{"compound": "rutile SnO2", "space_group": "P42/mnm", "system": "Co on the Sn site, charge 0, spin 1/2, about D2h symmetry, nucleus: Co with 6 O at 1.91 to 1.93 Å, part of the defect and with the most spin", "method": "DD-PBE0 on HSE06 geometries", "remark": "not checked against measurements", "quadrupole coupling eQVzz/h of ⁵⁹Co [MHz]": -132}